Calculated properties

Formula, Space group, Method, Mixing enthalpy with respect to Pmc21 ZrTiO4 and Pmc21 HfTiO4 [meV per atom]
hafnium zirconium titanium oxide HfZrTi2O8, Pm, PET-OMAD-S (machine-learned potential), 0.025